{"compound": "orthorhombic Ca6Zn5In", "space_group": "Cmmm", "method": "r²SCAN", "V_zz(In) [×10²¹ V/m²]": -1.87, "η_Q(In)": 0.31, "size of the In NMR quadrupolar coupling C_Q [MHz]": 34.9, "highest nuclear quadrupole resonance frequency of indium [MHz]": 5.77}